Simulation summary

r2SCAN molecular dynamics run on monolayer MoS2 containing O_S substitutional defects at 2.9 nm⁻², recoil ejection of MoO2 from the surface, collective outward surface-normal recoil of 19.18 eV on MoO2 with its co-shared ligands, 4 Mo-S and 4 O-Mo substrate bonds, Mo 1.66 Å below the highest atom, 1.40 nm² cell, 0 K, one trajectory finished: rise of the MoO2 (at 9.85 fs) = 0.510 Å, rise of the MoO2 (at 23.33 fs) = 1.06 Å, rise of the MoO2 (at 38.95 fs) = 1.56 Å, rise of the MoO2 (at 54.53 fs) = 2.02 Å, rise of the MoO2 (at 75.9 fs) = 2.55 Å, rise of the MoO2 (at 96.1 fs) = 3.01 Å